Computed values

| Compound | Symmetry | Functional | Result |
|---|---|---|---|
| C10H16CoN2O4S4 | P21/c | r2SCAN+rVV10 | mean atoms-in-molecules (AIM) charge on N -0.73 e; mean atoms-in-molecules (AIM) charge on H 0.13 e; mean atoms-in-molecules (AIM) charge on Co 1.29 e; mean atoms-in-molecules (AIM) charge on C 0.14 e; mean atoms-in-molecules (AIM) charge on O -0.96 e; mean atoms-in-molecules (AIM) charge on S 0.14 e |
| intermetallic V3CrMn2 | P4/mmm | r²SCAN | mean Bader atomic volume of vanadium 11.3 Å³; mean Bader atomic volume of chromium 13.8 Å³; mean Bader atomic volume of manganese 14.6 Å³ |
| Bi2ScIrO8 (bismuth scandium iridium oxide) | Cmmm | r²SCAN | N(EF) including spin-orbit coupling 0.31 per eV per atom |
| LiAc(CO3)2 | C2/c | r2SCAN + spin-orbit coupling | SOC-induced valence-band spin splitting 0.00 meV; k-linear spin-splitting coefficient of the valence band 0.00 eV Å; spin-orbit-induced spin splitting in the conduction band 0.00 meV; conduction-band spin-splitting coefficient α 0.00 eV Å |
| Tl2Cu3RuF12 (thallium copper ruthenium fluoride) | C2/m | r²SCAN | minimum Cu–F interatomic distance 1.89 angstrom; minimum Ru–F interatomic distance 1.92 angstrom; minimum Tl–F interatomic distance 2.81 angstrom |
| Cs2Rb2HgSb2 (cesium rubidium mercury antimonide) | R-3m | HSE06 | calculated minimum direct energy gap 1.62 eV; calculated band gap including spin-orbit coupling 1.45 eV; calculated minimum direct band gap with spin-orbit coupling 1.45 eV |
| AuSbO4 | Cmmm | r2SCAN+rVV10 | mean atoms-in-molecules (AIM) charge on Au 1.36 e; mean atoms-in-molecules (AIM) charge on Sb 3.04 e; mean atoms-in-molecules (AIM) charge on O -1.10 e |
| Cr3RhAs4 (chromium rhodium arsenide) | P2/m | r²SCAN | formation energy -0.4 eV/atom |
| intermetallic YMg2 | Pnma | r²SCAN | unscreened Drude plasma frequency ħω_p 3.13 eV; minimum unscreened ħω_p over polarizations 3.06 eV; lowest plasmon energy 11.28 eV; −ε1/ε2 at 633 nm 0.27; solar absorptivity of the opaque material 39 %; T_vis of a 10 nm film 27 % |
| K3Tb3HfS8 (potassium terbium hafnium sulfide) | R-3m | r2SCAN+rVV10 shifted to the HSE06 gap | ordinary refractive index at 589 nm 2.39; refractive index nc at 589 nm 2.19 |
| intermetallic TaFeCoSn | F-43m | HSE06 | calculated electronic band gap 0.0 eV |
| La2Sc2Bi2P | I4/mmm | r2SCAN+rVV10 | reflectivity (450 nm) 36 %; reflectivity (550 nm) 37 %; reflectivity (633 nm) 36 %; reflectivity (650 nm) 36 % |